{"formula": "NiAg", "sg": "Pmma, orthorhombic", "case": "ferromagnetically ordered", "xc": "HSE", "calculated band gap [eV]": 0.00}
{"formula": "VGe2", "sg": "Fddd, orthorhombic", "xc": "optB88-vdW", "volume [Å³ per atom]": 15.0}
{"formula": "PbH4", "sg": "C2/c, monoclinic", "xc": "HSE06+D3", "calculated band gap [eV]": 5.28}
{"formula": "Hf6SnBi2", "sg": "P-62m, hexagonal", "case": "42% unlike-species pairs, P-62m ordering", "xc": "GGA-PBEsol", "volume [Å³ per atom]": 22.3}